DFT results

trigonal Cl$_{2}$Na$_{3}$ [P$\bar{3}$m1] by the learned potential PET-MAD, at its own relaxed structure and not DFT's => mean atomic volume of the MLFF-optimized structure 26.06 Å^3/atom, formation energy from a machine learning potential at its own optimized geometries -1.621 eV/atom, ML-potential decomposition energy (negative if stable, all structures relaxed with the same potential) 62 meV/atom